Simulation summary

* BaSr2CaO4 [Cmmm, #65], -2.4% biaxial strain in the (001) plane: PBEsol average volume per atom 16 A^3/atom
* TaPd [P4/nmm, #129]: r2SCAN average volume per atom 16 A^3/atom
* MgSb2 [I4122]: SevenNet-0 (machine-learned potential) average volume per atom 31 A^3/atom
* WRh [Pmma]: r2SCAN+SOC average volume per atom 15 A^3/atom
* Hf2Mo [I4/mmm, #139]: LDA average volume per atom 19 A^3/atom
* Au5Ag [P-62m, #189]: PET-OMAD-S (machine-learned potential) average volume per atom 17 A^3/atom
* HfMnPt2 [I4/mmm, #139]: HSE06 average volume per atom 16 A^3/atom
* ScNb4Cu [P4/mmm]: PET-MAD-S 1.6 (machine-learned potential) average volume per atom 18 A^3/atom
* Be2Ti [P6/mmm, #191]: LDA average volume per atom 11 A^3/atom
* BaSrCl4 [R-3m, #166]: PBEsol average volume per atom 29 A^3/atom
* MgLa2ZrO6 [C2/m, #12]: MS1 average volume per atom 13 A^3/atom
* BaAgGa [P4/nmm, #129]: HSE06 average volume per atom 30 A^3/atom
* Ba4RhAsBrCl [P2/m]: r2SCAN average volume per atom 36 A^3/atom
* Sn2GeSi2 [R-3m]: HSE06 average volume per atom 26 A^3/atom
* LaScS2 [P4/mmm, #123]: r2SCAN-L average volume per atom 22 A^3/atom
* NbRuNiAl [I-4m2], at 6 GPa: HSE06 average volume per atom 14 A^3/atom